{"formula": "O dangling bond (backed by three Hf) near the interface of amorphous HfO2 on monolayer MoS2", "case": "1.5 Å into the a-HfO2 from interface 2", "xc": "HSE06+D3(BJ)", "remark": "one site in one model", "M_tot (spin) for charge state 0 [Bohr magnetons]": 1, "nearest-neighbour distance of the O atom (O–Hf), q = 0 [Å]": 2.247, "Q(O) from IAO analysis, charge state 0 [e]": -0.62, "largest Hirshfeld atomic magnetic moment, on O, in charge state 0 [Bohr magnetons]": 0.58}
{"formula": "near-interface V_O, SiO2 on Si-strained Si0.5Ge0.5(001)", "case": "z = 4.5 Å into a-SiO2 (z = 0 at interface 2), bonding neighbors: 2 Si", "xc": "HSE06", "remark": "one site in one model", "M_tot (spin) for charge state +2 [Bohr magnetons]": 0.00, "nearest Si–Si spacing across the vacancy for q = +2 [Å]": 5.64}
{"formula": "N vacancy close to the Si3N4/GaN interface for the two polar orientations of GaN", "case": "3.9-Å depth in GaN relative to interface 1, (0001) (Ga-polar) GaN face adjoining Si3N4, bonded to 4 Ga atoms", "xc": "HSE06", "remark": "one site in one model", "M_tot (spin) for charge state 0 [Bohr magnetons]": 1, "nearest Ga–Ga spacing across the vacancy for q = 0 [Å]": 2.91, "largest Hirshfeld atomic magnetic moment, on Ga, in charge state 0 [Bohr magnetons]": 0.29}
{"formula": "oxygen vacancy with 2 incorporated fluorine atoms near the interface of amorphous HfO2 on amorphous In2O3", "case": "5.4 Å into the a-HfO2 from interface 1", "xc": "HSE06", "remark": "one site in one model", "M_tot (spin) for charge state 0 [Bohr magnetons]": 0.00}